With HISS, we obtain for C14H4S12 (P-1) a calculated band-gap energy of 2.40 eV.
Calculations on trigonal W2MoTiTe8 (P3m1) with rev-vdW-DF2 yield a calculated band-gap energy of 0.00 eV.
With GLLB-SC, we obtain for NaGaTe2 (P-4m2) (-1% biaxial strain in the (001) plane) a calculated band-gap energy of 1.17 eV.
With HSE06, we obtain for hexagonal Ti3IrPdIn3 (P-6) a calculated band-gap energy of 0.00 eV.
With OFR2, we obtain for orthorhombic Hf3Ta3Si4 (Amm2) a calculated band-gap energy of 0.00 eV.
With HSE06, we obtain for rhombohedral Hf2PtNiSi2 (R3m) (on the lattice of Ti2PtNiSi2) a calculated band-gap energy of 1.29 eV.
With MS1, we obtain for trigonal HfV3Mg2C2 (P3m1) (on the lattice of HfV3Pb2C2) a calculated band-gap energy of 0.00 eV.
With PBEsol, we obtain for tetragonal Cu8Al (I4/mmm) a calculated band-gap energy of 0.00 eV.
With PBEsol, we obtain for PtPdV6Si4 (Pm) (on the lattice of PtPdNi6Si4) a calculated band-gap energy of 0.00 eV.
With r2SCAN, we obtain for cubic NaTaO3 (Pm-3m) a calculated band-gap energy of 2.76 eV. In the lab, NaTaO3 (orthorhombic, Pnma) shows a band gap of 4.1 eV (direct).
Calculations on fluorite-type palladium dihydride with HISS yield a calculated band-gap energy of 0.00 eV.
With vdW-DF-cx, we obtain for orthorhombic ordered TiCl1.5Br1.5 (Amm2) (-1.5% biaxial strain in the (010) plane) (remark: doubtful: the gap is so narrow that the bands may be crossed or inverted) a calculated band-gap energy of 0.10 eV.
With LAK, we obtain for tetragonal HfTaGe (P4/nmm) (at 5 GPa) a calculated band-gap energy of 0.00 eV.
Calculations on orthorhombic CuPAsN (I212121) with HSE06 yield a calculated band-gap energy of 0.00 eV.
Calculations on CaSO3 (P21/c) with HSE06 yield a calculated band-gap energy of 6.50 eV.
Calculations on MgPb3Se2Te2 (R3m) (-2% biaxial strain in the (10-10) plane) with AK13 yield a calculated band-gap energy of 1.35 eV.